First-principles data

1. bare β-Ga2O3(010), ordered monolayer of the carboxylic acid C11H5F17O2 (R-COOH → RCOO* + H*, R = 1H,1H,2H,2H-perfluorodecyl, H* on a surface anion), molecules packed at 1.46 per nm², 1 to a cell: BEEF-vdW on rev-vdW-DF2 geometries (remark: not checked against measurements; the uncoated surface has a lower, rebuilt form) energy change per molecule on reaction of the gas with the uncoated surface (negative if energy is released) -3.53 eV
2. TiSi (space group Pnma), Hf migration by the vacancy mechanism, on Ti's site, paired with a vacancy of Ti, axes b < c < a: optB86b-vdW on r2SCAN geometries (remark: the same calculation in r2SCAN missed its lab check) Ea for diffusion at constant cv 3.38 eV
3. Si2Cl6* → 2 SiCl3* on Si-terminated TaSi2(10-12) with 6.5 CH3/nm² preadsorbed, lateral cell area: 1.53 nm²: optB88-vdW//rev-vdW-DF2 (remark: the same calculation in rev-vdW-DF2 missed its lab check on clean surfaces' barriers; the surface itself rearranges; the barrier may be too low, as DFT didn't follow the whole path) barrier height from the adsorbed reactant to the transition state 1.88 eV, ETS relative to the gas-phase reactant 1.19 eV
4. (101) face of alpha-cristobalite SiO2 carrying 4.9 hydroxyls per square nanometre as single silanols, C atom (in C5H5Ni; bonded to H, 2 C and Ni; one of 5 alike) of the adsorbed product of the step O-H* + NiCp2 → O-Ni(C5H5)* + CpH, adsorbate coverage of 0.61 per nm²: PBEsol ΔSCF on r2SCAN+rVV10 geometries (remark: its lab check passed, but had no case like this; the product may have lower forms) C 1s binding energy (referenced to the vacuum level of the adsorbate-free surface, calibrated to one measured line) 290.74 eV
5. o-Hf0.5Zr0.5O2(100)/a-SiO2 heterostructure, Si atom (bonded to 4 O at 1.58 to 1.70 Å; 1.0 Å from the defect's centre; 1.0 Å into the amorphous SiO2 from the interface) at an O vacancy with added 2 H (charge +2; 0.7 Å into the amorphous SiO2 from the interface) in a stack: PBEsol ΔSCF on HSE06 geometries (remark: atoms' shifts narrowly missed their lab check; one small model of the interface; the alloy is an ordered stand-in; includes a wider rearrangement of the stack; the frozen core made Si's shifts 12% too large in test molecules) Si 2p binding energy shift with respect to the same atom without the defect 0.62 eV, Si 2p initial-state shift referenced to the same atom without the defect 0.52 eV, contribution of final-state screening to the silicon 2p XPS shift compared with the same atom without the defect 0.10 eV
6. reaction SiH3N(CH3)2* → N(CH3)2* + SiH3* on Si-terminated IrSi(011) (axes b < a < c) precovered with 19.1 Ir per nm², lateral cell area: 1.57 nm²: harmonic transition-state theory on RPBE//rev-vdW-DF2 (remark: it may split as it lands; only an estimate, as no saddle converged; may be too fast, as any rise to the separated fragments isn't counted; a reactant or product has no intact minimum; further bonds break past the saddle) log10 of the forward rate constant in s⁻¹ at 200 °C 9.9, log10 of the forward rate constant in s⁻¹ at 300 °C 10.3, log10 of the forward rate constant in s⁻¹ at 400 °C 10.6
7. c-Si, Si self-interstitial next to Ge at a substitutional site, spin state with total moment 1 μB for defect charge +1 and 0 μB for defect charge 0, metastable form of the defect at charge +1: HISS + one-dimensional multiphonon theory with HSE06 coupling (remark: it has rearranged away from the named sites; one charge is never the lowest (negative U); from an extrapolated curve; such values missed their lab check badly, and real capture can be far faster) σp (direct multiphonon, 300 K, q = 0) 2e-15 cm²
8. diamond-cubic Ge (space group Fd-3m, no. 227), vacancy next to Bi at a substitutional site, at the measured lattice, charge 0, spin 1/2, about Cs symmetry, nucleus: Ge with 3 Ge at 2.44 to 2.45 Å and 1 Bi at 2.76 Å, 4.58 Å from the atom with the most spin, mean of 2 alike: PBEsol on HSE06 geometries (remark: probably depends on the cell's size; sensitive to the k-mesh) Voronoi spin population of the atom 0.025 electrons
9. nitrogen vacancy near the Si3N4/Si(001) interface, distance from interface 1 into the amorphous Si3N4: 2.1 Å: TASK (remark: one site in one model; shallow levels aren't counted; a lower state of another sort isn't counted) thermodynamically stable charge state with the Fermi level at the Si valence band maximum 1 e, equilibrium charge state at EF = EC in Si 0.00 e
10. parallel bilayer of boron phosphide sliding from Ab Bc to Ab Ca stacking, stacking sequence read from the bottom up, capital letters denote anions: rev-vdW-DF2 (remark: the same calculation in r2SCAN+rVV10 missed its lab check) domain wall (DW) width (shear type, Frenkel-Kontorova estimate) 4.92 nm
11. bare Pt(111), N atom (in C6H18N3Si; bonded to 2 C and Si) of reacted SiH(NMe2)3 (split into C6H18N3Si (on Pt) and H (on Pt)), coverage 0.94 per nm²: r2SCAN on r2SCAN+rVV10 geometries (remark: other products may be lower) ground-state partial charge on N from Bader analysis -1.56 e
12. H/Si0.75Ge0.25(001)-(2×1) (covered except at the reacting site), band of the umbrella of SiH3 bonded to Si (2 modes per cell) at the reacting site after the step Si2H6(g) → SiH3* + SiH3* (at the two atoms of one dimer (bare Si and bare Si)), A_cell = 2.4 nm²: r2SCAN+rVV10 (remark: the product may have lower forms) harmonic band position averaged over modes with intensities as weights 857 cm-1, harmonic wavenumber after deuteration (H → D) 638 cm-1